PBEsol+D3 run on Cd2HgSeTe2 in Cm, No. 8, neutral antisite Cd on the Hg sublattice, 36-atom host supercell, chemical potentials taken from the elemental phases (remark: doubtful: it includes the strain energy of another functional's geometry) finished: formation energy = -0.4 eV
LDA run on LaCoC in P42/mmc, No. 131, neutral interstitial C, 24-atom host supercell, chemical potentials taken from the elemental phases (remark: doubtful: it includes the strain energy of another functional's geometry) finished: formation energy = 0.0 eV
LDA run on Pt3S2Se2Te2 in P3m1, No. 156, neutral S vacancy (site 1 of 2), 36-atom host supercell, chemical potentials taken from the elemental phases (remark: doubtful: it includes the strain energy of another functional's geometry) finished: formation energy = 1.8 eV
PBEsol+D3(BJ) run on MgHgS2 in I-42d, No. 122, neutral interstitial S, 40-atom host supercell, chemical potentials taken from the elemental phases (remark: doubtful: it includes the strain energy of another functional's geometry) finished: formation energy = 0.6 eV
PET-MAD-S 1.6 (machine-learned potential) run on RuPdAs in F-43m, neutral Pd vacancy, 48-atom cell, from the pure elements finished: formation energy = 1.1 eV
r2SCAN run on Th3P4-type La3Te4, neutral He interstitial, Te-rich environment, 28 atoms per supercell finished: formation energy = 1.2 eV
PET-OMat-S (machine-learned potential) run on TaNb2WS8 in Imm2, No. 44, neutral antisite W on the Nb sublattice, 24-atom host supercell, chemical potentials taken from the elemental phases (remark: doubtful: it includes the strain energy of another functional's geometry) finished: formation energy = 0.5 eV
SevenNet-0 (machine-learned potential) run on CaFe2Ni3 in P6/mmm, No. 191, neutral interstitial Ca, 36-atom host supercell, chemical potentials taken from the elemental phases finished: formation energy = 1.0 eV
PBEsol+D3(BJ) run on In4PAsSb2 in P-4m2, No. 115, neutral antisite As on the P sublattice, 32-atom host supercell, chemical potentials taken from the elemental phases (remark: doubtful: it includes the strain energy of another functional's geometry) finished: formation energy = -0.2 eV
PBEsol run on Sc3C2Sb in P63/mmc, No. 194, neutral antisite Sc on the Sb sublattice, 36-atom host supercell, chemical potentials taken from the elemental phases finished: formation energy = 1.0 eV
LDA run on In3Ga4Sb7 in P1, No. 1, neutral Sb vacancy (site 3 of 7), 28-atom host supercell, chemical potentials taken from the elemental phases (remark: doubtful: it includes the strain energy of another functional's geometry) finished: formation energy = 2.6 eV
HSE06 run on TaV5C6 in C2/m, No. 12, neutral vanadium vacancy (site 3 of 3), 36-atom host supercell, chemical potentials taken from the elemental phases (remark: doubtful: it includes the strain energy of another functional's geometry) finished: formation energy = 4.9 eV